Computed values

[r²SCAN] Hf3VN (space group Cmcm, No. 63): atomic volume = 16.5 Å^3/atom
[mBEEF] Nb2Ru7Al5 (space group P2/m, No. 10), neutral vacancy on the Ru sublattice (V_Ru) (site 1 of 4), 28 atoms per supercell, pure elements as reference (remark: doubtful: it includes the strain energy of another functional's geometry): formation energy = 2.27 eV
[PBEsol] Nb6IrSn (space group Pm-3, No. 200), As-on-Sn substitution (As_Sn), 1 out of 4: density of states within about 0.4 eV of the Fermi energy = 1.023 states/eV per atom
[HSE06] SrCO3 (space group P21/m): formation energy from the elements = -2.38 eV/atom; vs lab value: SrCO3 (Pnma): formation enthalpy -1220.1 kJ/mol (298 K)
[r²SCAN+D3(BJ)-ATM] ilmenite-type ZnSnO3 (space group R-3), (10-11) surface, 8.7 Å film: γ_surf = 2.03 J/m²
[HSE06] (11-20) Ti4AuC2Sb surface (space group P-6m2, No. 187), 4.7 Å thick: electron work function = 3.78 eV
[r²SCAN] Cr3B2 (space group P4/mbm), neutral H interstitial, 30-atom cell, B-rich: formation energy = 0.80 eV
[r²SCAN] Ni10Ag2ZnSb3 (space group P4mm, No. 99), intermediate defect pair: unit cell dimension a = 3.827 angstrom, c-axis lattice parameter = 14.32 angstrom, minimum Ag–Ag separation = 3.718 angstrom
[r²SCAN] BaZnIn6 (space group P4/mmm, No. 123), neutral vacancy on the Ba sublattice (V_Ba), 32 atoms per supercell, pure elements as reference: formation energy = 2.90 eV
[HISS] PdNi3Ga3Al (space group R3, No. 146), neutral Pd-on-Al antisite defect (Pd_Al), supercell size: 32 atoms: density of states within about 0.4 eV of the Fermi energy = 0.319 states/eV per atom
[r²SCAN] Cs2K2Zn4Sb3P (space group Cm): formation energy from the elements = -0.50 eV/atom
[r²SCAN+D3(BJ)-ATM] Na2CdTiO4 (space group I-4), (100) surface, 7.6 Å film: γ_surf = 1.11 J/m²
[SOGGA11-X] MgZrIrAl (space group F-43m, No. 216), Ta-on-Zr substitution (Ta_Zr), 1 out of 8: theoretical largest eigenvalue gap in the neighborhood of the Fermi level = 1.841 eV, theoretical energy gap between occupied and unoccupied states = 0.000 eV
[r²SCAN] Co2Zr3Si4 (space group C2/m): unit cell dimension a = 9.953 angstrom, b = 3.867 angstrom, c-axis lattice parameter = 7.506 angstrom, conventional unit-cell parameter β = 108.2 °
[PET-OMAD-S (machine-learned potential)] Zr6SiSb2 (space group P31m, No. 157), neutral Sb-on-Zr antisite defect (Sb_Zr) (11-fold site), 27 atoms per supercell, pure elements as reference: formation energy = 1.31 eV
[r²SCAN] Ga3AlP2Sb2 (space group R3m, No. 160): density of states within about 0.2 eV of the Fermi energy = 0.023 states/eV per atom
[PBEsol] Ti3MoC4 (space group R-3m, No. 166): atomic volume = 9.9 Å^3/atom
[HSE06] Ba2TiSe4, (100) film, about 7 Å thick (on the ordered crystal's own axes), with S for the outermost Se: theoretical E_g^dir = 0.750 eV
[SevenNet-0 (machine-learned potential)] Sc2TeSe (space group P63/mmc, No. 194), S-on-Te substitution (S_Te), 1 out of 8: substitutional energy = -0.93 eV
[rVV10] TaV3O10 (space group P-4m2, No. 115): formation energy from the elements = -2.51 eV/atom
[PBEsol] MgHgO2 (space group R-3m, No. 166), Bi-on-Hg substitution (Bi_Hg), 1 out of 13 (remark: doubtful: the moment doesn't fit the electron count, so bands are partly filled on this k-mesh): cell spin magnetic moment = 0.750 μ_B, max. atomic spin moment m_s = 0.063 μ_B
[r²SCAN] V4O2H7F (space group P1, No. 1) (remark: doubtful): electron band mass = 1.31 m₀
[r²SCAN] MgCuAs (space group Pnma, No. 62), neutral vacancy on the Mg sublattice (V_Mg) (8-fold site), supercell size: 48 atoms: mean radial shift ⟨Δr⟩ of the defect's first neighbours (negative if inward) = -0.028 angstrom, largest displacement of a host atom = 0.138 angstrom
[PET-OMat-S (machine-learned potential)] Ta3TiMo5 (space group Cm, No. 8): atomic volume = 16.6 Å^3/atom
[PBEsol+D3(BJ)] (1 0 0) Ag3Al surface (space group C2/m, No. 12), 10.0 Å thick: density of states within about 0.2 eV of the Fermi energy = 0.298 states/eV per atom
[PBEsol] SrAu2ZnGa (space group I-4m2, No. 119), neutral Sr self-interstitial (Sr_i), supercell size: 25 atoms: density of states within about 0.4 eV of the Fermi energy = 0.390 states/eV per atom
[HSE06] Ca2Mg3Zn (space group R-3m, No. 166), Sn-on-Zn substitution (Sn_Zn), 1 out of 4: substitutional energy = -1.02 eV
[r²SCAN+rVV10] CoCN2 (space group P63/mmc, No. 194), neutral vacancy on the N sublattice (V_N), 32 atoms per supercell, pure elements as reference (remark: doubtful: it includes the strain energy of another functional's geometry): formation energy = 0.29 eV
[PBEsol] Ta5WMo6 (space group Immm, No. 71), neutral O interstitial defect (O_i), supercell size: 24 atoms: density of states within about 0.4 eV of the Fermi energy = 0.544 states/eV per atom
[r²SCAN] (1 1 0) K2VBr6 surface (space group C2/m, No. 12), 11.7 Å thick: electron affinity χ = 5.74 eV
[r²SCAN] (11-20) Pd2NiAu surface (space group R-3m, No. 166), 9.6 Å thick: electron work function = 4.68 eV
[r²SCAN] Ni8Ge (space group I4/mmm, No. 139), Cu-on-Ni substitution (Cu_Ni) (next to 1 Ge and 11 Ni), 1 out of 24: density of states within about 0.4 eV of the Fermi energy = 1.027 states/eV per atom, spin polarisation near the Fermi level = -57.80 %, cell spin magnetic moment = 11.06 μ_B, max. atomic spin moment m_s = 0.594 μ_B